| Formula | Space group | Case | Theory | Remark | Result |
|---|---|---|---|---|---|
| gallium nitride | - | defect pair of aluminum at the gallium position and a missing gallium atom, charge -1, C1 symmetry, local vibrational mode: the highest of 5, mainly a stretch of N-Al | r2SCAN | - | Δω_harm (¹⁴N → ¹⁵N at an N site 1.81 Å from the defect Al) -20.5 cm-1 |
| polar orthorhombic hafnium oxide | Pca2₁ | defect pair of zirconium at the hafnium position and interstitial hydrogen, charge +1, C1 symmetry, local vibrational mode: the 3rd highest of 3, a bend or wag of H across its bond to O | r2SCAN | may lie within the host's longitudinal optical band | harmonic isotopic shift on replacing ¹⁶O with ¹⁸O at a site 0.97 Å from the defect's H -2.1 cm-1 |